crystal, symmetry, functional, "electrons per atom (filled shells, Tb 5d)", "band centre from the Fermi level (filled shells, Tb 5d) [eV]", "electrons per atom (filled shells, Os 5d)", "band centre from the Fermi level (filled shells, Os 5d) [eV]", "electrons per atom (filled shells, B 2p)", "band centre from the Fermi level (filled shells, B 2p) [eV]"
OsTb₂B₆, Pbam, DFT (r2SCAN), 2.1, -4.15, 6.6, -3.57, 2.4, -4.50